Simulation summary

According to AM05, Zr2TiCo2Si3 in Cmc21 (+2% biaxial strain in the (001) plane) has a density of states within about 0.4 eV of the Fermi level of 0.811 states/eV per atom.
According to r²SCAN, Ni7 Pt1 in P-6m2 has a net moment of 0.70 μB/atom.
According to r²SCAN, Ge3 Mo2 Si3 Ti1 in C2 (ε_[010] = +1.2%, uniaxial) has a longest distance from Si to its first shell of neighbours of 2.841 Å and a mean transverse strain of -0.195 %.
According to r²SCAN, Al1 Ba1 F1 Te2 in P4/mmm has a bulk modulus of 53 GPa.
According to MACE-MPA-0 (machine-learned potential), Ag1 Cd1 Cu1 S4 Si1 in I-4 (remark: without LO-TO splitting) has a top optical phonon of 459 cm-1.
According to HSE, Pd3 Se4 in Fd-3m has a density of states within about 0.4 eV of the Fermi level of 0.341 states/eV per atom.
According to HSE, Co2 Hg1 Rh1 Sc4 in R-3m ((0001) biaxial strain, ε = +2.4%) has a net moment of 0.34 μB/atom.
At the PET-OMAD-S (machine-learned potential) level, Ba1 O6 Pb1 Ti2 in Amm2 (ε_[010] = +1.6%, uniaxial) shows an energy relative to the unstrained cell of 1.930 meV/atom and a uniaxial stress, positive in tension of 2.989 GPa.
At the BLYP level, ordered Mg<sub>0.4</sub>Zn<sub>0.6</sub>O in Imm2 ((001) biaxial strain, ε = -1.5%) shows a computed band gap of 1.89 eV. In the lab, Mg0.4Zn0.6O (alloy, wurtzite, P63mc) shows an optical gap of 4.35 eV (film, 298 K, approximate, excitonic absorption edge, barrier layers, optical transmittance).
According to LDA, Ge4 S1 Se2 Te1 in Pm has a hole mass (harmonic mean over directions) of 0.317 m_e.
At the MGGAC level, Al1 Cr4 Mn1 in F-43m (in the WCr<sub>4</sub>Al lattice) shows a net moment of 0.27 μB/atom.
At the GGA-PBEsol level, RbReF6 in R-3 (on the lattice of CsReF6) shows a mean distance to the nearest neighbour of 2.045 Å and a mean distance from the Rb site to its 12 nearest neighbours of 3.188 Å.
According to PET-OMAD-S (machine-learned potential), Cd1 Pb1 S1 Se1 in P2/m has a lowest optical phonon at the zone centre (negative if imaginary) of -67.52 cm⁻¹.
According to MEAM (force field), Co1 Fe2 in P-3m1 ((0001) biaxial strain, ε = -1.2%) has a volume of 11.4 Å³/atom.
According to LDA, Ga2Bi2Te5 in P-3m1 (remark: doubtful: it includes the strain energy of another functional's geometry) has an energy of formation of -0.18 eV/atom.
According to r²SCAN, ZrFeSi in P4/nmm (on the lattice of LuFeSi) has a bulk modulus of 104 GPa.
At the GGA-PBEsol level, Sc3Sn in Pm-3m (on the lattice of Ti3Sn) shows an elastic constant C44 of 90.92 GPa, a Poisson's ratio (Hill average) of 0.326, a longitudinal speed of sound in a polycrystal of 6.227 km/s, a transverse speed of sound in a polycrystal of 3.166 km/s and an elastic Debye temperature of 407.9 K.
At the MS0 level, Ba1 O8 P2 S1 in C2/m shows an energy of formation of -2.00 eV/atom.
At the r²SCAN level, B4 Co3 Fe1 in Pm shows a net moment of 0.12 μB/atom.
At the GGA-PBEsol level, Mg1 O3 V1 in R-3 (FM state) shows a density of states within about 0.4 eV of the Fermi level of 0.499 states/eV per atom, a spin polarisation near the Fermi level of 95.07 % and a largest spin moment on one atom of 0.810 μB.
According to LDA, cubic CaVO<sub>3</sub> (in the SrVO<sub>3</sub> lattice) has a density of states within about 0.2 eV of the Fermi level of 0.328 states/eV per atom and a spin polarisation near the Fermi level of 7.50 %.
At the GAM level, ordered Hg<sub>0.25</sub>Mg<sub>0.75</sub>S in R3m shows an elastic Debye temperature of 284.0 K.
At the r2SCAN+SOC level, Al1 Cu2 Ti1 in Fm-3m shows a computed band gap of 0.00 eV.
According to r²SCAN, Ga7 Pd2 Sc1 in I4/mmm has a density of 7.210 g/cm³, a mean distance to the nearest neighbour of 2.598 Å, a lattice constant a of 4.186 Å, a lattice constant c of 19.61 Å and a mean distance from the Pd site to its 8 nearest neighbours of 2.555 Å.
At the PET-OMat-S (machine-learned potential) level, Al10 Ti1 W1 in P312 shows an elastic constant C44 of 92.33 GPa, a Poisson's ratio (Hill average) of 0.210, a longitudinal speed of sound in a polycrystal of 6.874 km/s, a transverse speed of sound in a polycrystal of 4.166 km/s and an elastic Debye temperature of 546.4 K.
According to GAM, NbPt in Pm-3m has a volume of 17.2 Å³/atom.
According to r²SCAN, ordered NiGe<sub>0.5</sub>Si<sub>0.5</sub> in Pmc2<sub>1</sub> (ε_[100] = +1.6%, uniaxial) has a lattice constant a of 3.432 Å, a lattice constant b of 5.661 Å, a lattice constant c of 5.200 Å, a density of 7.169 g/cm³, a mean distance to the nearest neighbour of 2.291 Å and a shortest distance from Ni to its first shell of neighbours of 2.268 Å.
According to PBEsol+SOC, VPbGe in P3112 has a net moment of 0.13 μB/atom.
At the HSE level, Cl6 Ni1 Ra1 in R-3m shows a computed smallest direct gap of 1.362 eV and a hole mass (harmonic mean over directions) of 1.649 m_e.
According to GGA-PBEsol, tetragonal TaRu (ε_[001] = -1.5%, uniaxial) has a reflectance at 589 nm of 51.98 %, a refractive index at 589 nm of 4.163, an extinction coefficient at 589 nm of 2.832, a refractive index at 193 nm of 1.340 and an extinction coefficient at 193 nm of 3.224.
According to r²SCAN, Pd1 V5 in C2/m has an energy of formation of -0.13 eV/atom.
At the RPA@r2SCAN level, TaAg in Cmme shows an energy of formation of 0.14 eV/atom.